According to HSE, Hf3Zr4GeO16 in P-42m has a formation energy of -3.35 eV/atom.